Calculated properties

evGW0@PBEsol gives Mo3S4Se2 in Cm (at 2 GPa) a calculated band gap of 1.1 eV.

WC predicts that LiNi$_2$Al in #123 (fixed MgNi$_2$Al cell) has a density of states within about 0.2 eV of the Fermi level of 0.468 states/eV per atom and a mean Fermi velocity of 4.848 10⁵ m/s.